ωB97M-V//r2SCAN+rVV10 gives the reaction RuCp2 → Ru(C5H5)* + C5H5* (RuCp2 = bis(cyclopentadienyl)ruthenium) on hydroxylated monoclinic HfO2(-111), with 2.3 terminal OH and 2.3 bridging OH per nm² (1.31 nm² cell) (remark: r2SCAN+rVV10 missed its lab check on barriers) an apparent barrier (transition state vs. separated reactants) of 1.24 eV.

optB88-vdW//r2SCAN+rVV10 gives the reaction RuO4 → RuO3* + O* at a full inhibitor layer of 1-octanethiol (bound by OctSH → C8H17S* + ½ H2; 5.7 per nm²) on bare Ru(0001) (1.57 nm² cell) (remark: not checked against measurements; from a constrained structure, not a true saddle; the inhibitors move aside, over an unknown barrier; the top may be a constrained point on the way into the layer) an apparent barrier (transition state vs. separated reactants) of 0.13 eV and a TS energy on the inhibited surface relative to that on the uninhibited surface, each at its best site of 4.69 eV.

r2SCAN+rVV10 predicts that the reaction O-[C3H9Si]* + Si(OH)(OtBu)3 → O-Si(OtBu)3* + [C3H9Si]OH (Si(OH)(OtBu)3 = tris(tert-butoxy)(hydroxy)silane) at a full inhibitor layer of (dimethylamino)trimethylsilane (bound by SiMe3(NMe2) + H* → SiC3H9* + C2H7N; 2.8 per nm²), less one molecule per cell, on amorphous SiO2 with 4.1 OH per 100 Å² of surface (1.45 nm² of surface per supercell) (remark: not checked against measurements; a higher saddle may lie on the way; one patch of a glass that a learned potential made; the slab has a lower form) has an apparent barrier (transition state vs. separated reactants) of 2.42 eV and an activation energy E_a referenced to the adsorbed state of 3.35 eV.

r2SCAN+rVV10 gives the reaction MoO2Br2 → MoO2Br* + Br* at a full inhibitor layer of butanethiol (bound by BuSH → C4H9S* + ½ H2; 6.1 per nm²) on clean W(110) surface (1.48 nm² of surface per supercell) (remark: not checked against measurements; the inhibitors move aside, over an unknown barrier; the top may be a constrained point on the way into the layer) an apparent barrier (transition state vs. separated reactants) of 1.84 eV and a TS energy on the inhibited surface relative to that on the uninhibited surface, each at its best site of 7.40 eV.

r2SCAN+rVV10 gives the reaction CoCp(CO)2 → Co(C5H5)(CO)* + CO* (CoCp(CO)2 = dicarbonyl(cyclopentadienyl)cobalt) at a full inhibitor layer of butanethiol (bound by BuSH → C4H9S* + ½ H2; 6.1 per nm²), less one molecule per cell, on bare Cu(111) (1.48 nm² cell) (remark: not checked against measurements; the top may be a constrained point on the way into the layer) an apparent barrier (transition state vs. separated reactants) of 0.93 eV, an activation energy E_a referenced to the adsorbed state of 1.43 eV and a TS energy on the inhibited surface relative to that on the uninhibited surface, each at its best site of 2.00 eV.

rev-vdW-DF2//r2SCAN+rVV10 predicts that the reaction Hf(NMe2)4 → C8H23HfN4* + H* (by C-H scission; Hf(NMe2)4 = tetrakis(dimethylamido)hafnium) at a full inhibitor layer of butanal (bound by butanal → C4H7O* + ½ H2; 5.4 per nm²) on bare Pt(111) (1.67 nm² cell) (remark: not checked against measurements; an unconfirmed saddle; the inhibitors move aside, over an unknown barrier; the reference layer relaxed to a lower form) has an apparent barrier (transition state vs. separated reactants) of 1.41 eV, an activation energy E_a referenced to the adsorbed state of 1.94 eV and a TS energy on the inhibited surface relative to that on the uninhibited surface, each at its best site of 4.18 eV.

rev-vdW-DF2//r2SCAN+rVV10 gives the reaction RuO4 → RuO3* + O* at a full inhibitor layer of methanethiol (bound by MeSH → CH3S* + ½ H2; 6.2 per nm²) on bare TiN(100) (1.78 nm² cell) (remark: not checked against measurements; from a constrained structure, not a true saddle; includes a rearrangement of the surface) an apparent barrier (transition state vs. separated reactants) of -4.09 eV and a TS energy on the inhibited surface relative to that on the uninhibited surface, each at its best site of 1.53 eV.

optB88-vdW//r2SCAN+rVV10 predicts that the reaction O-H* + Hf(NMe2)4 → O-Hf(NMe2)3* + HNMe2 (Hf(NMe2)4 = tetrakis(dimethylamido)hafnium) at a full inhibitor layer of butylphosphonic acid (bound by BuPO3H2 + OH* → PC4H10O3* + H2O; 1.4 per nm²) on amorphous WO3 with 4.1 OH per nm² (a model of tungsten's native oxide) (1.46 nm² cell) (remark: not checked against measurements; a higher saddle may lie on the way; an unconfirmed saddle; may be too low, as electrons probably enter the slab's coarsely sampled conduction band; one patch of a glass that a learned potential made) has an apparent barrier (transition state vs. separated reactants) of -1.00 eV and a TS energy on the inhibited surface relative to that on the uninhibited surface, each at its best site of 0.46 eV.